Calculated properties

low-density amorphous InGaZnO4 (4.75 g/cm³), O atom (of a hydroxyl; neighbours Zn at 2.05 Å (which has 5 O), In at 2.21 Å (5 O), In at 2.37 Å (6 O); H at 0.981 Å; 0.98 Å from the defect) at interstitial H (charge +1; as a hydroxyl; nearest metals In at 2.6 Å, In at 2.6 Å, Zn at 2.8 Å, In at 2.8 Å and Zn at 3.0 Å), broadened by 1 eV, energy scale aligned to the experimental peak of ZnO | r²SCAN with a full core hole (remark: such values missed their lab check; a learned potential made the glass) | O K-edge absorption threshold (taken at a cross-section of 0.25 Mb): 533.20 eV | normalized first moment of the O K-edge XAS spectrum over 528–548 eV: 539.18 eV | O K-edge NEXAFS peak position (1st of 3): 536.4 eV | O K-edge photoabsorption peak location (no. 2 of 3): 538.1 eV | position of the 3rd of 3 oxygen K-edge X-ray absorption peaks: 546.2 eV
TiSi2 (No. 70), unsupported Ø 0.58 nm nanowire with [100] axial orientation, made, a < b < c setting, 9 atoms per wire unit cell, composition Ti3Si6 | DFT (r2SCAN) | N_broken/N_bulk for bonds no longer than 3.06 Å in the ideal cut: 40 % | undercoordinated atom fraction (as cut, before relaxation): 100 %
amorphous In-Zn oxide (In:Zn = 1:3), Zn atom (bonded to 4 O at 1.93 to 1.98 Å) (the higher in coupling of 2 such), defect-free, quenched sample 2 | HSE06 on r²SCAN geometries (remark: such values missed their lab check; a learned potential made the glass) | zinc-67 quadrupolar coupling C_Q: 8.4 MHz
hydroxylated monoclinic ZrO2(-111), with 4.5 bridging OH per nm², reaction O-H* + Ru(tmm)(CO)3 → O-Ru(CO)3(tmm·H)* (Ru(tmm)(CO)3 = tricarbonyl(trimethylenemethane)ruthenium) at a full inhibitor layer of acetylacetone (enol) (bound by Hacac + OH* → C5H7O2* + H2O; 3.0 per nm²), 1.33 nm² cell, gas at 10 Pa | transition-state theory on ωB97M-V//r²SCAN+rVV10 (remark: not checked against measurements; from a constrained structure, not a true saddle; with estimated vibrations) | Arrhenius activation energy of the reaction from the adsorbed state at 250 °C: 3.61 eV | log10[k(250 °C)/s⁻¹] for the adsorbed precursor state reacting: -21.5 | log10 of the probability of reaction per gas-surface collision at 250 °C: -35.1
gaseous Co(EtCp)⁻, quartet, anion of: (ethylcyclopentadienyl)cobalt | ωB97M-V//ωB97X-D3(BJ) (remark: the doublet is spin-contaminated, so the true gap may differ much) | ΔEel(quartet → doublet): 0.16 eV
gas-phase reaction Co(SiH3)(CO)4 → Co(SiH3)(CO)3 + CO | PBE0-D3(BJ) | d(Co-C) to the leaving ligand in the reactant: 1.773 Å | sum of Wiberg-Mayer bond orders to the leaving ligand: 0.69 | relaxed force constant of the bond that breaks: 292 N/m | Q_Bader(L), L = leaving ligand, reactant geometry: -0.09 e | electronic dissociation energy to unrelaxed fragments: 217 kJ/mol
bare tungsten(110), reaction HfCp2Cl2 → C10H9Cl2Hf* + H* (by C-H scission; HfCp2Cl2 = dichlorobis(cyclopentadienyl)hafnium) at a full inhibitor layer of acetic acid (bound by AcOH → C2H3O2* + ½ H2; 7.4 per nm²), 10 Pa gas pressure, 1.48 nm² cell | transition-state theory on rev-vdW-DF2//r²SCAN+rVV10 (remark: not checked against measurements; from a constrained structure, not a true saddle; the final products' energy is unknown; the inhibitors move aside, over an unknown barrier; with estimated vibrations) | log10 of the net rate per site in s⁻¹ at 150 °C, ignoring competing reactions: -71.7 | log10 of the net rate per site in s⁻¹ at 250 °C, ignoring competing reactions: -58.3 | log10 of the net rate per site in s⁻¹ at 350 °C, ignoring competing reactions: -49.2
decomposition of surface-bound CH3CH to surface-bound CH3C and hydrogen adatom on Mo(321) | harmonic transition-state theory on RPBE//rev-vdW-DF2 | lg(k_fwd/s⁻¹) at 200 °C: 9.4 | lg(k_fwd/s⁻¹) at 300 °C: 10.0 | lg(k_fwd/s⁻¹) at 400 °C: 10.5 | log10 of the site-normalized backward rate constant in s⁻¹ at unit coverages, 300 °C: 3.2
t-HfO2 (101) slab in vacuum (P42/nmc, 5 cation layers), 1 adsorbed NH3 per face per 45 Å² surface unit cell, indices based on a 3.6 × 3.6 × 5.2 Å unit cell | r²SCAN+rVV10 (remark: not checked against measurements; it may have no barrier to the lower form; only metastable) | specific surface energy (mean of both faces, relative to the crystal and free NH3 at 0 K): 1.0 J m-2 | energy above the monoclinic bulk (space group P21/c), with NH3 referenced to the free molecule at 0 K: 419.2 meV per cation | average adsorption energy E_ads per NH3 molecule, referenced to the clean slab (negative if favourable): -1.430 eV | E_rel with respect to the lowest minimum located for this film: 34 meV per cation
WO3 (No. 14), lead-on-tungsten substitution (Pb_W) | DD-RSH-CAM (remark: this charge state isn't settled) | nearest-neighbour distance dNN of Pb (neighbour: O), charge -3: 2.01 Å | off-center distance of the Pb dopant, charge state -3: 0.12 Å
a free-standing (110) film of 8 cation layers cut from cubic (fluorite, Fm-3m) CeO2, with 1 × (O replaced by 2 F) on each face per 42 Å² cell | r²SCAN+rVV10 (remark: not checked against measurements) | surface stress along the 5.43 Å cell edge (tensile positive): -0.50 N/m | surface stress perpendicular to the 5.43 Å cell edge (tensile positive): 1.86 N/m | shear surface stress along the 5.43 Å cell edge (absolute value): 0.00 N/m
Ba3Al2Ge2 (No. 71), r2SCAN-optimized geometry with lattice parameters a < b < c | DFT (PBEsol) | Sharvin conductance per unit area through the (001) plane: 0.0522 ×10¹⁵ S/m² | Sharvin conductance per unit area through the (100) plane: 0.268 ×10¹⁵ S/m² | Sharvin conductance per unit area through the (010) plane: 0.157 ×10¹⁵ S/m² | Sharvin conductance per unit area through the (110) plane: 0.241 ×10¹⁵ S/m² | Sharvin conductance per unit area through the (101) plane: 0.262 ×10¹⁵ S/m² | Sharvin conductance per unit area through the (011) plane: 0.153 ×10¹⁵ S/m²
an O vacancy holding two H in amorphous In-Ga-Zn oxide (In:Ga:Zn = 1:3:6) | HSE06 (relaxed in HSE06) (remark: a learned potential made the glass; not checked against measurements) | standard deviation over sites of the lowest single-jump migration barrier (two metal–H to one metal–H plus OH, charge 0): 0.41 eV | SD over sites of the lowest one-hop barrier, H moving among the metal atoms, q = 0: 0.30 eV
adsorbed CH3C layer on the Si-terminated (210) surface of HfSi (lattice constants b < c < a), in-plane cell area 1.07 nm² | rev-vdW-DF2 (remark: not checked against measurements) | average formation energy per adsorbed species at 0.9 per square nanometre, relative to CH4 and H2 in the gas phase: 1.65 eV | average formation energy per adsorbed species at 1.9 per square nanometre, relative to CH4 and H2 in the gas phase: 1.61 eV | average formation energy per adsorbed species at 3.7 per square nanometre, relative to CH4 and H2 in the gas phase: 1.62 eV | average formation energy per adsorbed species at 5.6 per square nanometre, relative to CH4 and H2 in the gas phase: 1.81 eV | average formation energy per adsorbed species at 6.5 per square nanometre, relative to CH4 and H2 in the gas phase: 1.89 eV | average formation energy per adsorbed species at 7.5 per square nanometre, relative to CH4 and H2 in the gas phase: 1.98 eV
dissociation of BrF⁻ into Br and F⁻ in the gas phase | ωB97M-V//ωB97X-D3(BJ) (remark: not checked against measurements) | 0 K dissociation energy: 1.49 eV
rutile TiO2 with 1 Ba for Ti and 2 interstitial H in 16 formula units, lowest arrangement found, stress-free, space group P1, the ideal rutile cell's axes a ≤ b | DFT (PBEsol) (remark: the same calculation in r2SCAN+rVV10 missed its lab check; the rutile cell is partly reconstructed; the rutile cell can't hold a distortion that may lower it; the cell is polar, so this may be a frozen ferroelectric's response; undoped rutile TiO2 comes out much too soft) | soft phonon frequency for polarization along a: 98 1/cm | frequency of the soft mode polarized along b: 98 1/cm | soft-mode frequency (E ∥ c): 101 1/cm | fraction of the a-axis ionic permittivity due to the soft mode: 0.13 | fraction of the b-axis ionic permittivity due to the soft mode: 0.11 | fraction of the c-axis ionic permittivity due to the soft mode: 0.14